We ran r2SCAN+rVV10 on Ir4Ge5 (P-4c2) and found that its net spin moment is 0.0 μB per atom.